hybrid DFT (HSE06) predicts that a (110)-oriented slab of Al1 Co2 Ru1 (thickness of about 8 Å, with substitution of the outermost Al by Ga) (remark: doubtful) has a workfunction of 4.77 eV. SG4 predicts that the (112̄0) facet of Ag1 Ir1 La2 (R3̄m, no. 166) (4.2 Å thick film) has a workfunction of 2.92 eV. DFT (PBEsol) predicts that the (100) facet of Au3 Sn2 (Fdd2, no. 43) (8.6 Å thick film) has a workfunction of 4.44 eV. r2SCAN+SOC gives the (110) facet of As2 Pd8 Pt1 (C2/m, no. 12) (7.7 Å thick film) a workfunction of 4.62 eV. HISS predicts that the (112̄0) facet of Cu1 Mo1 Ni1 (P6̄m2, no. 187) (10.2 Å thick film) has a workfunction of 4.64 eV. DFT (r2SCAN) gives a (101) film of TaIr (about 11 Å thick ({210} on the underlying cubic axes), with Pd for the outermost Ir) a workfunction of 4.55 eV. DFT (r2SCAN) gives the (0001) facet of Co1 Cu1 (R3̄m, no. 166) (16.4 Å thick film) a workfunction of 4.93 eV. DFT (LDA) gives the (110) facet of N1 Ti1 W1 (I4₁md, no. 109) (7.4 Å thick film) a workfunction of 3.90 eV. DFT (PBEsol) predicts that the (010) facet of C2 P1 S3 Y6 (C2/m, no. 12) (5.6 Å thick film) has a workfunction of 2.79 eV. DFT (PBEsol) gives the (001) facet of O5 Ti1 V2 (Cmcm, no. 63) (4.9 Å thick film) a workfunction of 3.58 eV. hybrid DFT (HSE06) gives the (100) surface of Ag4In5 (C2/m) (15.0 Å film) a workfunction of 4.14 eV. DFT (PBEsol) predicts that the (101̄0) facet of Pd5 Zn1 (P6̄2m, no. 189) (4.1 Å thick film) has a workfunction of 4.70 eV. HISS gives the (0001) facet of In3 Ir2 (P3̄m1, no. 164) (11.0 Å thick film) a workfunction of 4.47 eV. r2SCAN+D3(BJ) gives the (010) facet of Ca3 N6 Y1 Zr2 (C2/m, no. 12) (5.0 Å thick film) a workfunction of 3.69 eV. HISS predicts that the (100) surface of Ca2Cu3O5 (Cmmm) (3.8 Å film) has a workfunction of 4.90 eV. hybrid DFT (HSE06) gives the (100) facet of O4 Ti1 W1 (P2₁2₁2, no. 18) (11.6 Å thick film) (remark: doubtful: this k-mesh is coarse for a metal) a workfunction of 5.70 eV. hybrid DFT (HSE06) predicts that a (010)-oriented slab of Mo2 Rh1 Ta3 (approx. thickness: 13 Å, orientation: {110} (parent cubic basis), substitution: Mn for outermost Mo) has a workfunction of 4.62 eV. DFT (r2SCAN) predicts that the (110) surface of ScPt2In (P4/mmm) (12.1 Å film) has a workfunction of 4.27 eV. DFT (r2SCAN) gives the (110) facet of ordered PdIn₀.₇₅Al₀.₂₅ (P4/mmm, no. 123) (4.4 Å thick film) a workfunction of 4.54 eV. hybrid DFT (HSE06) gives the (110) facet of Ca1 Zn1 (Pm3̄m, no. 221) (20.4 Å thick film) a workfunction of 3.06 eV. r2SCAN+D3(BJ) predicts that the (100) surface of Au5Ag (Cmmm) (12.4 Å film) has a workfunction of 4.89 eV. DFT (r2SCAN) predicts that a (0001)-oriented slab of Ru1 V2 (approx. thickness: 13 Å, orientation: {111} (parent cubic basis), substitution: Nb for outermost V) has a workfunction of 3.39 eV. r2SCAN+D3(BJ)-ATM gives the (110) facet of Nb1 Ta1 Ti3 (C2/m, no. 12) (12.8 Å thick film) a workfunction of 3.60 eV. DFT (r2SCAN) gives the (101̄0) facet of As2 Mn1 Sc6 (P6̄2m, no. 189) (12.5 Å thick film) a workfunction of 2.97 eV. r2SCAN+SOC predicts that the (100) facet of Ga2 V3 (P4/mbm, no. 127) (6.5 Å thick film) has a workfunction of 4.43 eV. r2SCAN+rVV10 gives the (101̄0) facet of Sc1 Ti2 Zn6 (P6/mmm, no. 191) (19.1 Å thick film) a workfunction of 4.70 eV. hybrid DFT (HSE06) predicts that an arsenic dopant on a sulfur site (As_S) in a sheet of ordered HfS₀.₅Se₁.₅ (doped with 12.5% arsenic) has a workfunction of 6.03 eV. BEEF-vdW predicts that the (100) facet of Ba1 Ga1 Zn3 (I4mm, no. 107) (4.5 Å thick film) has a workfunction of 3.14 eV. DFT (LDA) gives the (112̄0) facet of Ba1 Cu1 Ir1 Rh1 (R3m, no. 160) (8.7 Å thick film) (remark: doubtful) a workfunction of 3.42 eV. DFT (PBEsol) gives a (110)-oriented slab of Fe3 Mn1 Pd1 Pt1 (film thickness ~8 Å, plane indexed on the ordered lattice) (remark: doubtful) a workfunction of 5.00 eV. hybrid DFT (HSE06) predicts that a (101̄0)-oriented slab of Gd1 In1 Pt2 (thickness of about 8 Å, with substitution of the outermost Gd by La) has a workfunction of 3.47 eV. DFT (LDA) predicts that the (010) surface of Ca2Ir2InSn3 (Cm) (6.5 Å film) has a workfunction of 3.71 eV.